Within DFT (r2SCAN), an N dangling bond (backed by two Si) near the interface of Si3N4 on Si(001) (0.1 Å into the amorphous Si3N4 from interface 1, total charge 0, reaction: N• + H2 → N-H + H) (remark: one path at one site in one model; the released atom ends up bonded, not free; a carrier stays in the bands, so the reacting atoms have another charge; only H's modes are counted; not checked against measurements) is found to have a ZPE correction to the forward barrier (H) of -0.065 eV, a zero-point energy correction to the forward activation energy, with deuterium of -0.046 eV, a change in reverse barrier height due to zero-point energy, H case of -0.193 eV, a zero-point shift of the backward barrier, ²H of -0.137 eV, a zero-point energy of the products minus that of the reactants, with hydrogen of 0.128 eV and a change in reaction energy due to zero-point energy, deuterated of 0.090 eV.
Within DFT (r2SCAN), an O atom (bonded to 2 Ga and 1 Zn; 2.21 Å from the defect) at interstitial H (charge +1; as a hydroxyl; nearest metals Zn at 2.5 Å, Zn at 2.5 Å, In at 2.7 Å, Ga at 3.0 Å and Ga at 3.0 Å) in non-crystalline InGaZnO₄ formed by cooling at 270 kelvin per picosecond (remark: not checked against measurements; a learned potential made the glass; without the cell's charged background, about 0.2 eV higher per unit of positive charge; with the core hole its sign may differ) is found to have an initial-state O 1s binding energy relative to the average for oxygen in the defect-free film of 0.26 eV and an O 1s binding energy shift without final-state effects, relative to the same atom in the absence of the defect of 0.31 eV.
An ordered monolayer of the phosphonic acid C12H27O3P (R-PO(OH)2 → RPO3H* + H*, R = dodecyl, H* on a surface anion) on bare rutile TiO2(110) (Γ = 2.61 molecules nm⁻², 1/cell) was studied in rev-vdW-DF2 (remark: sensitive to the slab's thickness), where its number of gauche defects in the tails equals 0 per cell, its average number of bonds formed with the substrate equals 2 per molecule and its average length of the bonds between the molecule's oxygen and surface titanium equals 2.04 Å.
Within r2SCAN on r2SCAN+rVV10 geometries, an isolated slab with 8 metal-atom layers built from bulk P42/nmc HfO₂ in the (100) orientation (indexed with a = 3.6 Å, b = 3.6 Å, c = 5.2 Å, coverage of 3 NH₃ per 37 Å² on each surface) (remark: not checked against measurements) is found to have a surface formation energy (mean of both faces, relative to the crystal and free NH3 at 0 K) of 0.30 J/m^2, an energy above the monoclinic bulk (space group P21/c), with NH₃ referenced to the free molecule at 0 K of 233.1 meV per cation and a parent bulk phase energy with the monoclinic (P21/c) bulk set to zero of 147.5 meV per cation.
the Zn–Pt pair (neutral atoms, isolated) (lowest-energy state found, ratio of the interatomic potential to the unscreened nuclear repulsion) was studied in scalar-relativistic r2SCAN (remark: not checked against measurements; lacks spin-orbit coupling, which matters here), where its screening function φ(1 Å) equals 0.00518, its screening function φ(1.1 Å) equals 0.00357, its screening function φ(1.2 Å) equals 0.00244, its screening function φ(1.3 Å) equals 0.00165, its screening function φ(1.4 Å) equals 0.00109 and its screening function φ(1.5 Å) equals 0.000693.
gaseous FeF(CO)2⁻ (triplet, anion of: dicarbonylfluoroiron) was studied in ωB97X-D3(BJ), where its interatomic distance d(Fe-F) equals 1.869 Å, its distance from central Fe to ligand C equals 1.808 Å, its bond angle ∠(C–Fe–C) equals 92 degrees and its C–Fe–F valence angle equals 134 degrees.
The etch step *RhCl + *Cl → RhCl2(g) (the Rh is an adatom, and takes Cl from the terrace) on Rh(111) with 1.0 Cl per nm² on its terrace (0.99 nm² cell) was studied in RPBE//r2SCAN+rVV10 (remark: not checked against measurements; a higher saddle may lie on the way; its electronic state is in doubt; r2SCAN+rVV10's magnetism here may be an artefact), where its kinetic barrier equals 0.05 eV and its transition-state energy relative to the adsorbed products equals 0.34 eV.
Within PBEsol on rescaled r2SCAN geometries, the W-P complex formed by replacing two Cu atoms with one W and one P in Cu (Fm3̄m) (108-site supercell, pair separation 4.45 Å, lattice-site separation 4.37 Å, 2 common host neighbors) (remark: the same calculation in r2SCAN missed its lab check on indium's pairs in Cu and Ag) is found to have a binding energy (positive for attraction) of 0.071 eV.
B on C's site next to O on C's site in 4H-SiC (P63mc) (4H polytype, charge 0, spin 1/2, on the hexagonal site of C and the quasi-cubic site of C, about Cs symmetry, nucleus: Si with 3 C at 1.86 to 1.87 Å, with the most spin) was studied in hybrid DFT (HSE06) (remark: the isotropic part lacks core polarization), where its isotropic hyperfine constant a(²⁹Si) equals -349 MHz and its A_dip(²⁹Si) (A∥ = A_iso + 2A_dip) equals -63.5 MHz.
Within rev-vdW-DF2, the surface reaction CoCl₂(ads) + B(ads) → CoCl(ads) + BCl(ads) on Co(0001) (remark: this method puts whole depositions too far uphill) is found to have a Δ_rE for separately adsorbed species of -0.17 eV.
The band of the Si-O stretch of OH bonded to Si (mixed with the bend of OH bonded to Si; motion of the slab's own bonds; 4 modes per cell) at the reacting site before the step O-H* + HfCp(NMe2)3 → O-Hf(C5H5)(NMe2)2* + HNMe2 on α-cristobalite SiO2(101) with 4.9 single silanols per nm² (1.6 nm² cell) was studied in rev-vdW-DF2 (remark: such values missed their lab check in r2SCAN+rVV10), where its harmonic band position averaged over modes with intensities as weights equals 886 cm⁻¹.
Mg-Hf co-doped h-BN-like Al₀.₆₇Sc₀.₃₃N (8.33% Mg, 8.33% Hf of cation sites), constrained to be planar (no applied stress, one SQS realization with cell contents Al₂₄Sc₁₆Hf₄Mg₄N₄₈) was studied in r2SCAN+rVV10, where its Mg effective coordination number equals 4.8, its average bond length of Mg equals 2.131 Å, its N effective coordination number equals 4.5 and its average bond length of N equals 2.043 Å.
Within r2SCAN-D4//ωB97X-D3(BJ), the gas-phase dissociative electron attachment e⁻ + ZnMe(NSi2H6) → Zn(NSi2H6)⁻ + CH3 (remark: not checked against measurements) is found to have a thermochemical threshold at 0 K of 1.00 eV.
the acetylacetonate detachment step on Al–Sc-terminated Al₃Sc(111) (Al(CH₃CH(CH₂)CH₃)2(acac)* → Al(CH₃CH(CH₂)CH₃)2* + acac*) (acac: acetylacetonate) was studied in harmonic transition-state theory on rev-vdW-DF2 (remark: this method missed its lab check on barriers; DFT didn't follow the whole path), where its decadic logarithm of the forward rate coefficient in s⁻¹ at 200 °C equals 9.1, its decadic logarithm of the forward rate coefficient in s⁻¹ at 300 °C equals 9.9, its decadic logarithm of the forward rate coefficient in s⁻¹ at 400 °C equals 10.4, its log10 of the reverse reaction rate per site in s⁻¹ at unit coverages and 300 °C equals 5.8 and its log10 γ at 300 °C, γ = reaction probability per gas-surface collision equals 0.0.
The point defect Hᵢ in Ru (P6₃/mmc) (p(H₂) = 1 bar, compound formation neglected) was studied in RPBE on rescaled r2SCAN geometries, where its base-10 logarithm of the solid solubility of hydrogen at 100 °C in atoms per matrix atom equals -8.8, its base-10 logarithm of the solid solubility of hydrogen at 400 °C in atoms per matrix atom equals -6.4 and its base-10 logarithm of the solid solubility of hydrogen at 800 °C in atoms per matrix atom equals -5.3.
Within scalar-relativistic r2SCAN, the S–Cr pair (neutral atoms, isolated) (unrestricted formalism, lowest electronic state obtained) is found to have an excess of α over β electrons at an interatomic distance of 0.2 Å of 2, an excess of α over β electrons at an interatomic distance of 0.25 Å of 0.00, an excess of α over β electrons at an interatomic distance of 0.3 Å of 0.00, an excess of α over β electrons at an interatomic distance of 0.35 Å of 0.00, an excess of α over β electrons at an interatomic distance of 0.4 Å of 2 and an excess of α over β electrons at an interatomic distance of 0.45 Å of 2.